Calculated properties

| Formula | Space group | System | Method | Remark | Result |
|---|---|---|---|---|---|
| non-crystalline HfO2 carrying 6.7 OH per nm² of surface | - | surface Hf atom (bonded to 6 O and H; 3.0 Å below the adsorbate-free surface's top heavy atom) beside intact adsorbed SiH3Cl, surface coverage 0.84 nm⁻² | HSE06 ΔSCF on r²SCAN+rVV10 geometries | its lab check passed, but had no case like this; one small patch, and a learned potential made the glass; its calibration, in a metal, may not carry over; at best metastable, as a reacted form is lower; less sure for a transition metal in a compound | BE(Hf 4f7/2) relative to E_vac of the surface prior to adsorption (single-line experimental calibration) 20.79 eV |
| Ru(0001), with a full layer of H in fcc hollows | - | C atom (in C16H40N4Ta, which has no bond to the surface; bonded to N and 3 C) of reacted Ta(NtBu)(NEt2)3 (turned into C16H40N4Ta (with H from the slab, with no bond to the surface)), coverage 0.63 per nm² | r²SCAN on r²SCAN+rVV10 geometries | other products may be lower; the hole is probably overscreened in this small cell; a charge-transfer final state, so the main line may lie higher | Q_Bader of C (final state, incl. core-hole charge) -0.66 e; increase in the adsorbate's Bader electron population with the core hole (an overestimate of the charge transfer) 0.51 |
| bare Pd(111) | - | surface Pd atom (bonded to 9 Pd, and to O of the adsorbate; 0.1 Å above the adsorbate-free surface's top heavy atom; one of 3 alike) beside adsorbed atomic O, coverage 0.95 per nm² | r²SCAN+rVV10 | - | shortest Pd–Pd bond length 2.71 angstrom; longest Pd–Pd bond 2.88 angstrom; Pd–O(ads) bond length 1.98 angstrom |
| a Si vacancy near the interface of nitrided SiO2 on the polar faces of 4H-SiC | - | 3.2 Å into the 4H-SiC from interface 1, the Si face, (0001), of 4H-SiC against nitrided SiO2, at a site bonded to 4 C, Fermi level at the VBM of 4H-SiC, against Si | HISS | one site in one model; the defect moves or rebonds away from this site; its rebonding leaves an atom further out short of a bond; not checked against measurements | formation energy (q = +2) 4.04 eV; formation energy (q = +1) 5.20 eV |
| HfSi2 | Cmcm | unsupported (010) film with a thickness of 0.97 nm, made, slab of 6 atomic planes cleaved to leave Si 2.10 Å above the underlying Hf plane on each face, conduction along [100] at 300 K | r2SCAN meta-GGA | not checked against measurements | ballistic electrical conductance per unit transverse length 10.7 G₀/nm; G_ballistic/A 0.856 ×10¹⁵ S/m²; bulk-normalized ballistic conductance per area 2.34; conductivity normalised by its bulk value at the same constant τ 1.72 |
| w-AlN | - | substitutional Sb on the N site, charge +1, spin 1/2, about C3v symmetry, nucleus: Al with 4 N at 1.87 to 2.12 Å, 1 Sb at 2.55 Å and 3 Al at 2.61 Å, 2.55 Å from the atom with the most spin | PBEsol on HSE06 geometries | - | ²⁷Al nuclear quadrupole coupling constant (NQCC) 12.3 MHz; integrated spin magnetization in the atom's Voronoi volume 0.080 electrons |
| first transition state in the aqueous cleavage of the Si-H bond of Si(SiH3)3-H (a cluster model of silicon) by F⁻ | - | 1 further explicit water, etchant at 1 mol/L, associative path; at this point: Si-F forms | B3LYP-D4/C-PCM | - | Si-H bond distance (bond to the leaving group) 1.488 angstrom; magnitude of the unstable-mode frequency 88 cm-1; interatomic distance r(Si-F) for the developing bond 2.142 angstrom; ∠(incoming group···central atom–leaving group) 82 ° |
| amorphous Ga-Zn mixed oxide with a molar Ga-to-Zn ratio of 5:1 | - | Ga atom (with a share of the trapped electrons; neighbours O at 1.86, 1.90 and 1.91 Å; nearest metal Ga at 2.61 Å; 3.68 Å from the defect) at interstitial H (charge -1; as a hydroxyl; nearest metals Ga at 2.4 Å, Ga at 2.6 Å, Zn at 2.7 Å, Ga at 3.0 Å and Ga at 3.2 Å) | r2SCAN meta-GGA | not checked against measurements; a learned potential made the glass; metals trap two of the electrons; includes a lasting rearrangement of the glass; without the cell's charged background, about 0.2 eV higher per unit of positive charge; with the core hole its sign may differ | initial-state Ga 1s core-level shift (CLS) from the mean Ga binding energy in the defect-free film -0.02 eV; initial-state Ga 1s core-level binding energy shift relative to the same atom in the defect-free structure 0.21 eV |
| zinc-blende Si0.5Ge0.5 | - | substitutional vanadium on the Si site, an ordered alloy, charge -1, spin 1, about Td symmetry, nucleus: V with 4 Ge at 2.47 Å, part of the defect and with the most spin | HSE06 hybrid DFT | not checked against measurements | ⁵¹V nuclear quadrupole coupling constant (NQCC) 0.00 MHz |
| amorphous Ga-Zn mixed oxide with a molar Ga-to-Zn ratio of 2:1 | - | H atom (of a hydroxyl; nearest O at 0.973 and 2.16 Å; its O has Ga at 1.84 Å (which has 4 O), Zn at 2.00 Å (4 O)) at interstitial H (charge +1; as a hydroxyl; nearest metals Ga at 2.5 Å, Zn at 2.6 Å, Ga at 3.2 Å, Zn at 3.3 Å and Ga at 3.3 Å) | r2SCAN meta-GGA | such values missed their lab check, which had only other elements; a learned potential made the glass; includes a lasting rearrangement of the glass | C_Q(²H) 0.272 MHz; quadrupole asymmetry parameter η 0.07 |
| wurtzite GaN | - | substitutional As on the N site adjacent to substitutional B on the Ga site, charge +1, Cs symmetry, atom: the defect's B, with 3 N and 1 As as neighbours | r2SCAN meta-GGA | - | maximum eigenvalue of the atom's 3×3 on-site Hessian block (all other atoms frozen) 19.0 eV/Å²; second-largest eigenvalue of the single-atom Hessian (all other atoms frozen) 18.5 eV/Å²; on-site IFC (softest axis, other atoms fixed) 13.1 eV/Å² |
| non-crystalline In–Ga–Zn oxide with [In]:[Ga]:[Zn] = 2:3:1 | - | O atom (neighbours In at 2.07 Å (which has 5 O), In at 2.13 Å (6 O), In at 2.14 Å (6 O), In at 2.30 Å (6 O)), quenched sample no. 4, free of defects, convolved with a 1 eV broadening function, energies calibrated on the observed peak of ZnO | LAK with a full core hole on r²SCAN geometries | such values missed their lab check; a learned potential made the glass | O K-edge XANES onset energy at σ = 0.25 Mb 531.86 eV; E_centroid (O K-edge XAS, 528–548 eV) 538.46 eV; oxygen K-edge absorption peak energy (1st of 4 peaks) 533.4 eV; hν at the 2nd of 4 O K-edge absorption maxima 538.5 eV; position of the 3rd of 4 oxygen K-edge X-ray absorption peaks 540.3 eV; O K-edge NEXAFS peak position (4th of 4) 543.2 eV |
| Cu | Fm-3m | cleavage along a (100) plane doped with Sc at Cu sites, Sc areal density 3.92 nm⁻², i.e. 1 per 4 in-plane primitive cells, uncharged cell, interlayer spacing 1.79 Å at the cut | PBEsol on rescaled r²SCAN geometries | the same calculation in r2SCAN missed its lab check | E_seg per Sc atom (bulk → relaxed cleavage surface, negative values weaken cohesion) -0.61 eV; relative shift of the relaxed separation work from the pure-crystal value -10.5 % |
| gaseous NbPhF4⁻ | - | doublet, anion of: tetrafluoro(phenyl)niobium | ωB97X-D3(BJ) | - | Hirshfeld charge on Nb 0.78 e; summed Hirshfeld atomic charges of the phenyl ligand -0.39 e; Hirshfeld q_min(F) -0.38 e; most positive Hirshfeld charge on a single F atom -0.32 e; Hirshfeld spin population on the Nb atom 0.83; Hirshfeld group spin population of the phenyl fragment 0.04 |
| Al3Nb | I4/mmm | substitutional Mg on the Al site, lowest of the nonequivalent sites, elemental-reference or zero-vacancy-energy bounds for the rich limits, equilibrium with other compounds disregarded | RPBE on r²SCAN geometries | not checked against measurements | Mg impurity formation energy in the Nb-rich limit, referenced to bulk Mg 0.27 eV; Mg impurity formation energy in the Al-rich limit, referenced to bulk Mg 0.83 eV |
| oxygen vacancy (V_O) in amorphous indium gallium zinc oxide with In:Ga:Zn = 4:1:1 | - | sample #5, 174 atoms | r²SCAN + transition-state theory | a learned potential made the glass; not checked against measurements; a lower path may be missing | log10 of the Arrhenius prefactor of the diffusivity in cm²/s for charge +2 between 100 and 400 °C 0.2 |
| clean Mo(110) | - | surface Mo atom (bonded to 10 Mo, and to S of the adsorbate; level with the adsorbate-free surface's top heavy atom; one of 4 alike) beside adsorbed atomic S, surface coverage 0.89 nm⁻² | r²SCAN+rVV10 | - | shortest Mo–Mo bond length 2.65 angstrom; longest Mo–Mo bond 3.34 angstrom; Mo–S(ads) bond length 2.39 angstrom |
| NH3-aided breaking of the Si-Si bond by H2O under aqueous conditions in silicon modeled as the cluster Si(SiH3)2F-SiH3 | - | 3 additional explicit water molecules, 1 M etchant, associative mechanism | LC-ωPBE-D3(BJ)/SMD//B3LYP-D4 | this method missed its lab check | overall free-energy barrier ΔG‡ (25 °C, largest climb from the reactants or any earlier minimum) 58.8 kJ mol⁻¹; lg(k/s⁻¹) per bond from Eyring theory at 25 °C and c(etchant) = 1 mol/L 2.5 |
| a shorted capacitor of wurtzite Al0.86B0.14N (0001) between N-ended WN(0001) electrodes | - | 8 cation planes thick, ordered alloy with zigzag chains of the rarer cation, NiAs-type WN strained to fit the film, abrupt single-domain model | r²SCAN+rVV10 | not checked against measurements | mean bulk cation–anion polar displacement along the out-of-plane direction 0.56 angstrom |
| hydrogen-containing amorphous carbon (36 at.% H, cell formula C96H54) | - | reaction C-C + HBr → C-Br + H-C of one molecule with one C-C bond, at one 1.58 Å bond picked for a low transition state, with the attacked C bonded to 1 H and 2 C, and the leaving C to 4 C at angles of 91°, 113° and 133° to the bond, in the product | r²SCAN+rVV10 | the glass is a bond-switching model; the search may have missed a lower form | C(attacked)–C(leaving) distance 2.64 angstrom; C(attacked)–Br(molecule) distance 1.93 angstrom; Br–H distance (Br from the molecule, H the transferred atom) 2.74 angstrom; distance d(C–H) between the leaving and transferred atoms 1.09 angstrom |
| gaseous ReO3(NH2) | - | name: amidotrioxorhenium | G0W0@ωB97X-D3(BJ)//ωB97X-D3(BJ) | not checked against measurements | IE of occupied level 1, numbered from the top with degenerate levels merged 11.2 eV; IE of occupied level 2, numbered from the top with degenerate levels merged 11.7 eV; IE of occupied level 3, numbered from the top with degenerate levels merged 12.2 eV; IE of occupied level 4, numbered from the top with degenerate levels merged 12.7 eV; IE of occupied level 5, numbered from the top with degenerate levels merged 14.3 eV; IE of occupied level 6, numbered from the top with degenerate levels merged 14.7 eV |
| alpha-quartz GeO2 | P3121 | F on O's site next to interstitial H, charge +1, spin 1/2, about C1 symmetry, nucleus: O with 2 Ge at 1.75 to 1.76 Å, 1.76 Å from the atom with the most spin | r²SCAN on HSE06 geometries | this charge is never the stable one | ¹⁷O quadrupolar coupling constant CQ -6.50 MHz; integrated spin magnetization in the atom's Voronoi volume 0.110 electrons |
| N2OSi2 | Cmc21 | sinoite, c < b < a, (001) plane sheared along [010], other stress components allowed to relax | RPBE | - | shear component of the Cauchy stress at an imposed shear strain of 1.4% 1.83 GPa; shear component of the Cauchy stress at an imposed shear strain of 3.5% 4.55 GPa; shear component of the Cauchy stress at an imposed shear strain of 7% 8.93 GPa; shear component of the Cauchy stress at an imposed shear strain of 10.5% 13.0 GPa; shear component of the Cauchy stress at an imposed shear strain of 14% 16.5 GPa; shear component of the Cauchy stress at an imposed shear strain of 17.5% 19.5 GPa |
| Al2Au | Fm-3m | unsupported (111) film with a thickness of 0.35 nm, made, 3 atomic layers thick, Al surface and Au subsurface layers 0.87 Å apart on each side before relaxation, [10-1] transport at 300 K, resolved by projection onto atom-centered spheres | r2SCAN meta-GGA | - | proportion of the total ballistic conductance G_bal in atomic plane 1 from the top (a plane of aluminum) 21.9 %; proportion of the total ballistic conductance G_bal in atomic plane 2 from the top (a plane of gold) 56.2 % |